Simulation summary

Within PBEsol+D3(BJ), AgLiHgSiS4 (I-4, no. 82) is found to have a volume of 20.4 Å³ per atom.

CuAg2C3N3S3 (Cm) was studied in LDA, where its volume equals 18.9 Å³ per atom.

Fr3ScF6 (I4/m, no. 87) was studied in PBEsol, where its volume equals 22.6 Å³ per atom.

Cu3BiSe4 (P-43m) was studied in r2SCAN, where its density of states within about 0.2 eV of the Fermi level equals 0.597 states/eV per atom.